HSE06 on r2SCAN geometries run on low-density amorphous structure of InGaZnO₄ at 4.75 grams per cubic centimetre, In atom (bonded to 5 O; 3.15 Å from the defect) at interstitial H (charge -1; as a hydroxyl; nearest metals Ga at 2.5 Å, Zn at 2.7 Å, In at 2.8 Å, In at 3.1 Å and In at 3.1 Å) (remark: such values missed their lab check, which had only other elements; a learned potential made the glass; metals trap two of the electrons, and in HSE06 such forms are almost never as stable as charge +1; includes a lasting rearrangement of the glass) finished: quadrupole coupling C_Q of ¹¹⁵In = 318 MHz